DFT results

## CaPd2Sn [P6_3/mmc]
DFT (PBEsol) results
bulk modulus: 74 GPa

## Pd2Au8Ag [C2/m], (100) surface, 14.0 Å film
DFT (r2SCAN) results
surface energy: 1.4 J/m2

## Ca2ZnNAs [P4/mmm], Si substituting for As, 1 in 6
DFT (r2SCAN) results
lattice constant a: 4.908 Å
lattice constant c: 3.857 Å
mean distance from the doped site to its 12 nearest neighbours: 3.248 Å
change in volume per atom: 0.550 %

## RaAs2O6 [P-31m], (10-11)-oriented surface, 13.9-Å-thick slab
r²SCAN+rVV10 results
remark: doubtful: the cell isn't fully relaxed
calculated smallest direct gap: 3.696 eV

## GaInAs2 [Pmc2_1], (110)-oriented surface, 3.6-Å-thick slab
hybrid DFT (HSE06) results
electron affinity: 3.3 eV

## 1T-vanadium(IV) sulfide, Ta atom occupying a vanadium lattice site (Ta_{V}), on 1 of 9 sublattice sites
HSE06+D3(BJ) results
remark: doubtful: it includes the strain energy of another functional's geometry
substitution energy: -0.6 eV

## 1T-hafnium(IV) sulfide, Zn atom occupying a Hf lattice site (Zn_{Hf}), on 1 of 9 sublattice sites
r²SCAN+D3(BJ)-ATM results
remark: doubtful: the moment doesn't fit the electron count, so bands are partly filled on this k-mesh
net spin moment of the cell: 0.917 μB
largest spin moment on one atom: 0.115 μB

## Mn4NiAuN2 [P-6m2], (11-20)-oriented surface, 4.2-Å-thick slab
HSEsol results
density of states within about 0.2 eV of the Fermi level: 0.194 states/eV per atom
spin polarisation near the Fermi level: 27.32 %
largest spin moment on one atom: 3.714 μB

## Ag2SiTe3 [Cc], (010)-oriented surface, 13.3-Å-thick slab
MS0 results
electron affinity: 4.4 eV

## Ti2Pt [I4/mmm], (100)-oriented surface, 11.0-Å-thick slab
r²SCAN+SOC results
surface energy: 2.4 J/m2

## Mn7CrCo4Ge4 [P-43m]
PBEsol+DMFT results
largest lasting moment of a d shell in the paramagnet: 2.712 μB
largest instantaneous moment of a d shell: 3.055 μB

## AuZn5 [P2_1/m]
r²SCAN+SOC results
density of states within about 0.4 eV of the Fermi level: 0.242 states/eV per atom